First-principles data

| Crystal | Symmetry | System | Theory | Remark | Workfunction [eV] |
|---|---|---|---|---|---|
| Hf2S3Te | C2/m | sheet, 3 layers thick | rVV10 | doubtful | 5.18 |